Within LAK on r²SCAN geometries, an In atom (bonded to 5 O and 1 H; to 6 O without the defect; 2.00 Å from the defect) at an O vacancy holding two H (charge 0; as two H on metals; the missing O was bonded to 2 In, 1 Ga and 1 Zn; nearest metals Zn at 2.0 Å, Ga at 2.4 Å, In at 2.5 Å, In at 2.5 Å and Ga at 3.3 Å) in low-density amorphous InGaZnO4 (4.75 g/cm³) (remark: such values missed their lab check, which had only other elements; a learned potential made the glass) is found to have a ¹¹⁵In NQCC (C_Q) of -180 MHz.